Simulation summary

Fe on Ga's site with added H near the interface of amorphous Al2O3 on amorphous InGaZnO4, 2.3 Å into the amorphous InGaZnO4 from interface 1 / r²SCAN (remark: one site in one model; includes a wider rearrangement of the stack; not checked against measurements) / H binding energy relative to interstitial H 4.7 Å into a-InGaZnO$_4$, positive if bound, E$_F$ at the VBM of a-InGaZnO$_4$ -0.13 eV / binding energy relative to interstitial H 4.7 Å into amorphous InGaZnO$_4$, bound positive, midgap Fermi level of amorphous InGaZnO$_4$ 0.03 eV / binding energy versus interstitial H 4.7 Å into amorphous InGaZnO$_4$, positive if bound, n-type limit with E$_F$ at the a-InGaZnO$_4$ CBM 0.26 eV